Task: estimate the r2SCAN+SOC result for Zn5S3TeSe (P1) (remark: doubtful: it includes the strain energy of another functional's geometry).
Answer: energy of mixing from Zn5S3Se2 and Zn5S3Te2 in the C2 structure 4.050 meV/atom